{"compound": "thermal Cu ALD on Cu(111) using Cu(P(CH3)3)Cp followed by (CH3)3CNH2", "system": "doses: 10 Pa for 2 s then 100 Pa for 10 s, with 5 s purges", "method": "a mean-field microkinetic model on optB88-vdW//rev-vdW-DF2 (worse than guessing on published processes)", "remark": "this model missed its lab check; the precursor already loosens a ligand as it lands; the model has no sink for the precursor's carbon, so any that stays limits growth; no growth of Cu, with solid C favoured; that may be false, as this functional puts deposition too far uphill; not yet steady", "net Cu atom uptake per ALD cycle at 400 °C [atoms/nm²]": 0.035}